Calculated properties

r²SCAN run on YScAl4N6 (Cm), +0.75% equibiaxial strain in (001) finished: effective mass of electrons = 0.43 mₑ
GGA-PBEsol run on LiNbO3-type MgTiO3 (R3c) finished: effective mass of electrons = 1.79 mₑ